near-interface Si dangling bond with three C back-bonds at SiO2/4H-SiC(1-100), 0.4 Å into the 4H-SiC from interface 2, Fermi level at the VBM of 4H-SiC, against H2 molecules
functional: DFT (r2SCAN)
remark: one site in one model; not checked against measurements
defect formation energy with the hydrogen-passivated site as the starting structure, charge +1: -0.49 eV
defect formation energy with the hydrogen-passivated site as the starting structure, charge -1: 3.93 eV

near-interface Si dangling bond with three C back-bonds at Al2O3/4H-SiC(0001), 0.9 Å into the 4H-SiC from interface 1, the Si face, (0001), of 4H-SiC against Al2O3, Fermi level at the VBM of 4H-SiC, against H2 molecules
functional: DFT (r2SCAN)
remark: one site in one model; not checked against measurements
defect formation energy with the hydrogen-passivated site as the starting structure, charge +1: 0.29 eV
defect formation energy with the hydrogen-passivated site as the starting structure, charge 0: 1.43 eV
defect formation energy with the hydrogen-passivated site as the starting structure, charge -1: 3.56 eV

N dangling bond (back-bonded to two Si) near the nitrided SiO2/Si(110) interface, interface 2, 0.2 Å on the Si side, Fermi level at the Si valence-band top, referenced to H2 molecules
functional: HISS
remark: one site in one model; not checked against measurements
defect formation energy with the hydrogen-passivated site as the starting structure, charge -1: 2.91 eV

N dangling bond (backed by two Si) near the interface of nitrided SiO2 on Si0.75Ge0.25(110) strained to Si, 0.2 Å into the Si0.75Ge0.25 from interface 2, Fermi level at the VBM of Si0.75Ge0.25, against H2 molecules
functional: HISS
remark: one site in one model; not checked against measurements
defect formation energy with the hydrogen-passivated site as the starting structure, charge -1: 2.63 eV

threefold-coordinated Si atom (Si_3≡Si•) near the interface of HfO2/SiO2 on Si(001), 0.7 Å into the Si from interface 4, the lower (001) face of Si against SiO2, Fermi level at the VBM of Si, against H2 molecules
functional: hybrid DFT (HSE06)
remark: one site in one model; not checked against measurements
defect formation energy with the hydrogen-passivated site as the starting structure, charge +1: 1.11 eV
defect formation energy with the hydrogen-passivated site as the starting structure, charge 0: 1.03 eV
defect formation energy with the hydrogen-passivated site as the starting structure, charge -1: 1.81 eV

an As dangling bond (backed by one As, one Ga and one In) near the interface of Al2O3 on As-terminated In0.5Ga0.5As(001), 0.9 Å into the In0.5Ga0.5As from interface 1, the upper As-terminated (001) face of In0.5Ga0.5As against Al2O3, Fermi level at the VBM of In0.5Ga0.5As, against H2 molecules
functional: hybrid DFT (HSE06)
remark: one site in one model; the carrier is trapped on other atoms nearby; not checked against measurements
defect formation energy with the hydrogen-passivated site as the starting structure, charge 0: 0.58 eV

a Ge dangling bond (backed by two Ge and one Si) near the interface of SiO2 on relaxed Si0.25Ge0.75(001), 0.5 Å into the Si0.25Ge0.75 from interface 2, Fermi level at the VBM of Si0.25Ge0.75, against H2 molecules
functional: HISS
remark: one site in one model; not checked against measurements
defect formation energy with the hydrogen-passivated site as the starting structure, charge +1: 1.53 eV
defect formation energy with the hydrogen-passivated site as the starting structure, charge 0: 1.09 eV
defect formation energy with the hydrogen-passivated site as the starting structure, charge -1: 1.39 eV

an O dangling bond (backed by one Al) near the interface of amorphous Al2O3 on monolayer WSe2, 1.2 Å into the amorphous Al2O3 from interface 2, Fermi level at the VBM of monolayer WSe2, against H2 molecules
functional: HISS
remark: one site in one model; not converged with the cell's size; not checked against measurements
defect formation energy with the hydrogen-passivated site as the starting structure, charge +1: 3.72 eV

Si dangling bond (backed by three N) near the interface of SiO2 on Si3N4, 2.0 Å into the amorphous Si3N4 from interface 1, Fermi level at the VBM of amorphous Si3N4, against H2 molecules
functional: hybrid DFT (HSE06)
remark: one site in one model; not checked against measurements
defect formation energy with the hydrogen-passivated site as the starting structure, charge +1: 0.73 eV
defect formation energy with the hydrogen-passivated site as the starting structure, charge 0: 1.84 eV
defect formation energy with the hydrogen-passivated site as the starting structure, charge -1: 4.61 eV